Computed values

vdW-DF-cx gives TaSeCl in Pmn21 a layer exfoliation energy of 18.9 meV/Å^2.
r2SCAN+rVV10 predicts that Rb2Sr2Ca5 in P-3m1 has a layer exfoliation energy of 22.2 meV/Å^2.
r2SCAN+D4 gives 1T-PtTe2 a layer exfoliation energy of 23.2 meV/Å^2.
r2SCAN+D4 gives TaNb8C3P5SBr in R3m a layer exfoliation energy of 22.7 meV/Å^2 and an exfoliation energy excluding the vdW contribution of 7.7 meV/Å^2.
r2SCAN+rVV10 predicts that AgBi2Te4 in R-3m has a layer exfoliation energy of 23.1 meV/Å^2 and an exfoliation energy excluding the vdW contribution of 6.9 meV/Å^2.